Within r²SCAN+rVV10, NiAs (10-10) grown on LaCuOSe (100) is found to have a shortest nearest-neighbor distance across the interface of 1.89 Å and an interface dipole of 1.40 eV.
Within r²SCAN+rVV10 with HSE06 band edges, TaN (10-10) (P-6m2) on top of Sr2TiO4 (001) (remark: this method failed a lab check: a barrier's change between two metals on one substrate) is found to have a barrier height Φ_Bn of 2.83 eV and a barrier height Φ_Bp of 0.71 eV.
Within r²SCAN, In segregated at the SiO2/Si(001) interface on the Si site, abrupt interface model (1.69 x 10^14 cm^-2) (remark: energies inside the insulator are largely the cost of charging the slab; an idealized interface; this method failed its lab check) is found to have an energy with respect to the main interfacial site when replacing Si in the silicon interior of 0.10 eV, an E(Si site, 6th atomic layer of Si) − E(main interface site) of 0.04 eV, an energy change on moving the impurity from the main interface site to a substitutional site in the third atomic layer of Si of 0.00 eV, a ΔE (substituting for Si in Si atomic layer 2, relative to the main interface site) of 0.11 eV, an energy change on moving the impurity from the main interface site to a substitutional site in the first silicon atomic layer of 0.97 eV and a ΔE (substituting for Si in bulk SiO2, relative to the main interface site) of 5.44 eV.
the crystalline Ru3Pt/Al2O3 interface, interfacial oxygen 7 nm⁻² was studied in r²SCAN with HSE06 band edges (remark: a learned potential made the glass; doubtful), where its barrier height Φ_Bp equals 2.117 eV.
Within r²SCAN+rVV10, C2/c CaAl4O7(11-1) on I4/mmm Bi2O2Se(103) is found to have an ideal work of separation of 1.56 J/m², a shortest nearest-neighbor distance across the interface of 1.80 Å and an interface dipole of -0.53 eV.
interfacial As occupying the Si site in the C54-TiSi2(111)/Si(001) contact (1.12 x 10^14 cm^-2) was studied in r²SCAN (remark: an idealized interface; this method failed its lab check), where its impurity energy at the interface relative to the Si interior equals -0.85 eV, its segregation energy E_seg referenced to C54-TiSi2 bulk (negative = favors interface) equals -0.35 eV, its dopant transfer energy from bulk Si to bulk C54-TiSi2 equals -0.50 eV and its Schottky barrier height change for electrons relative to the clean interface equals 0.01 eV.
Within r²SCAN, the crystalline Ta3NbC4/HfO2 interface, interfacial oxygen 7 nm⁻² (remark: a learned potential made the glass; this method failed its lab check) is found to have an effective gate work function φ_m,eff of 3.988 eV.
SnP3 on SiGe(110) was studied in r²SCAN with HSE06 band edges (remark: this method failed its lab check), where its barrier height Φ_Bn equals 0.55 eV and its barrier height Φ_Bp equals 0.49 eV.